r2SCAN+rVV10 run on Bi2Hg3S2Cl8 [C2/m] finished: bulk modulus under hydrostatic loading = 32.4 GPa
DFT-r2SCAN run on Ca3OSe2 [C2/c] finished: bulk modulus under hydrostatic loading = 49.9 GPa
DFT-r2SCAN run on Li2Ta2O3F6 [P3121] finished: bulk modulus under hydrostatic loading = 47.3 GPa
DFT-r2SCAN run on Hf2O(AsO4)2 [C2/m] finished: bulk modulus under hydrostatic loading = 65.5 GPa
r2SCAN+rVV10 run on C4H8ErNO8 [P21] finished: bulk modulus under hydrostatic loading = 35.8 GPa
DFT-r2SCAN run on La2Ag2Zn [C2/m] finished: bulk modulus under hydrostatic loading = 52.4 GPa
DFT-r2SCAN run on Ti4NiGaN2 [P-6m2] finished: bulk modulus under hydrostatic loading = 183 GPa
DFT-r2SCAN run on Al5S8 [F-43m] finished: bulk modulus under hydrostatic loading = 72.5 GPa
DFT-r2SCAN run on CoAuSn4 [P4/mmm] finished: bulk modulus under hydrostatic loading = 68.7 GPa
DFT-r2SCAN run on Ba5Bi5O13 [C2] finished: bulk modulus under hydrostatic loading = 47.9 GPa
r2SCAN+rVV10 run on BaSn2S4 [Pnma] finished: bulk modulus under hydrostatic loading = 28.6 GPa
DFT-r2SCAN run on BaGe(BO3)2 [R-3] finished: bulk modulus under hydrostatic loading = 111 GPa